Computed values

Q: What does r2SCAN+rVV10 give for a gain peak (mostly the O-H stretch of weakly hydrogen-bonded OH bonded to Si) in the infrared difference spectrum (after less before, reacting groups only, field normal to the surface, 20 cm-1 line width) of the step O-Ru(C5H5)* + H2O + H2O → O-Ru(OH)* + CpH + H2O (earlier: RuCp2 binds at O-H and loses Cp as CpH) on α-cristobalite SiO2(101) slab bearing 4.9 single silanols (≡Si-OH) per square nanometer of surface (computational cell 1.6 nm² in area) (remark: not checked against measurements; the product may have lower forms)?
A: The IR intensity gain per cell, expressed as a single line of equal peak height is 18 km/mol.